When KCo2Al9 (P6/mmm) is calculated with GGA-PBEsol, the density is 3.18 g/cm^3, the energy relative to the most stable decomposition products is 2 meV/atom and the N(EF) is 0.24 per eV per atom.

When Cr3Sb5O16 (C2/c) is calculated with r²SCAN+U, the modulus of elasticity in shear is 101 GPa and the Young's modulus of elasticity is 253 GPa.

When the (10-10) face of ScNbCoAl3 (P6_3mc) is calculated with r²SCAN, the γ_surf is 1.8 J m⁻².

When cubic perovskite caesium cadmium fluoride is calculated with DD-RSH-CAM with spin-orbit coupling, the calculated DD-RSH-CAM direct–fundamental gap difference Eg,dir − Eg is 1.21 eV.

We ran r²SCAN+rVV10 on Ba2PbGe2O7 (P-1) and found that its B0 is 61 GPa.

When DyCu4Ag (F-43m) is calculated with r²SCAN (remark: 4f levels left out), the calculated VBM–CBM gap is 0.0 eV.

We ran r²SCAN on the (112) face of Sr2IrTaO6 (P2_1/c) and found that its γ_surf is 1.6 J m⁻².

We ran r²SCAN on the (001) face of Cd21Se22S (P-1) (remark: perhaps lowered by a distortion) and found that its γ_surf is 0.3 J m⁻².

When Na2Y14IrO14I19 (P-1) is calculated with r²SCAN, the calculated VBM–CBM gap is 1.0 eV.

When the (001) surface of Ti2CuO (P4/nmm) is calculated with r²SCAN, the γ_surf is 0.9 J m⁻².

When Ba31CaTi7SiN32 (P1) is calculated with r²SCANh, the energy relative to the most stable decomposition products is 56 meV/atom.

When BaCa2N2 (P-3m1) is calculated with r²SCAN, the calculated VBM–CBM gap is 1.4 eV.

We ran r²SCAN on V5W4S (Cmcm) and found that its equilibrium crystal shape (ECS) elongation is 1.03, its degree of flatness of the equilibrium particle shape is 1.96, its area fraction of the dominant facet family in the Wulff shape is 48 %, its average surface energy of the equilibrium crystal shape is 2.17 J m⁻², its formation energy of a 5 nm nanoparticle is 0.007 eV/atom and its equilibrium morphology sphericity is 0.83.

We ran HSE on TlCd2O2(BO3) (P2/m) and found that its calculated VBM–CBM gap is 1.8 eV.

We ran r²SCAN on a dilute Sn solute in Cu24Al7Sn (Pm-3m) and found that its enthalpy of solution of the dopant is 0.61 eV, its dopant solution enthalpy ΔH_sol at the solid solubility limit is 0.61 eV, its ΔV per solute atom is 7.8 Å^3 and its binding energy E_bind between a dopant atom and a vacancy is 0.26 eV.

When Ba6Mg19Al4 (I4/mmm) is calculated with r²SCAN, the density is 2.81 g/cm^3, the energy relative to the most stable decomposition products is 14 meV/atom, the cohesive energy (E_coh) is 2.15 eV/atom and the N(EF) is 0.46 per eV per atom.

When CaAl2C2 (P-3m1) is calculated with r²SCAN+rVV10, the modulus of elasticity in shear is 119 GPa and the Young's modulus of elasticity is 276 GPa.

When the (001) surface of Tl2WO4 (C2) is calculated with r²SCAN+rVV10, the γ_surf is 0.2 J m⁻².

When Cs2Sc15In14Te31 (R3) is calculated with r²SCAN+rVV10, the heat of formation is -1.0 eV/atom.

When chalcopyrite cadmium silicon diarsenide is calculated with HSEsol, the V/N is 23 A^3/atom.

When the (001) surface of RhIrP (P42/mmc) is calculated with r²SCAN, the γ_surf is 2.0 J m⁻².

We ran r²SCAN on CaZn2N2 (P-3m1) and found that its heat of formation is -0.5 eV/atom.

We ran r²SCAN on cadmium silicon diphosphide chalcopyrite and found that its heat of formation is -0.3 eV/atom. In the lab, CdSiP2 (I-42d) shows a formation enthalpy of -108.8 kJ/mol.

When Ti2SnO5 (Cmcm) is calculated with r²SCAN, the density is 3.60 g/cm^3, the energy relative to the most stable decomposition products is 184 meV/atom and the cohesive energy (E_coh) is 6.02 eV/atom.

When CuMg4O5 (I4/mmm) is calculated with r²SCAN, the equilibrium crystal shape (ECS) elongation is 1.11, the degree of flatness of the equilibrium particle shape is 1, the area fraction of the dominant facet family in the Wulff shape is 69 %, the average surface energy of the equilibrium crystal shape is 0.97 J m⁻², the formation energy of a 5 nm nanoparticle is -2.411 eV/atom and the equilibrium morphology sphericity is 0.81.

We ran r²SCAN on the (331) surface of CaMgNi4 (F-43m) and found that its γ_surf is 1.5 J m⁻².

We ran r²SCAN+rVV10 on the (11-26) face of CaBe2Te2 (R-3m) and found that its γ_surf is 0.5 J m⁻².

We ran r²SCAN on dysprosium digermanate pyrochlore and found that its modulus of elasticity in shear is 126 GPa and its Young's modulus of elasticity is 318 GPa.

We ran r²SCAN on Hf6Rh7Al16 (Fm-3m) and found that its heat of formation is -0.9 eV/atom.

When Cs2Ba3Mo3Re2O20 (Cc) is calculated with r²SCAN, the density is 5.04 g/cm^3, the energy relative to the most stable decomposition products is 21 meV/atom and the cohesive energy (E_coh) is 5.67 eV/atom.

We ran HSE on Ag2BiIClF3 (P-1) and found that its V/N is 26 A^3/atom.

We ran r²SCAN on BaPtSe3 (Pnma) and found that its heat of formation is -1.2 eV/atom.